First-principles data

| Compound | Symmetry | Method | Net moment [μB per atom] |
|---|---|---|---|
| lithium silver chloride (LiAg₂Cl₄) | Imma, no. 74 | r2SCAN meta-GGA | 0.0 |
| yttrium nickel ruthenium arsenide (Y₂Ni₃RuAs₄) | P4̄m2, no. 115 | r2SCAN meta-GGA | 0.1 |
| W₂OF₈ | P2/c, no. 13 | r2SCAN+U+rVV10 | 0.0 |
| lithium cadmium neptunium oxide (LiCdNp₂O₈) | Cmm2, no. 35 | r2SCAN+U | 0.0 |
| Co-Pt compound Co₅Pt | P6̄2m, no. 189 | r2SCAN meta-GGA | 1.6 |
| SrFeP | P4/nmm | r2SCAN+rVV10 | 0.0 |
| lithium cadmium ruthenium fluoride (Li₂CdRuF₈) | Cmmm, no. 65 | r2SCAN meta-GGA | 0.0 |
| ZrCrSi2 | Pbam | r2SCAN meta-GGA | 0.0 |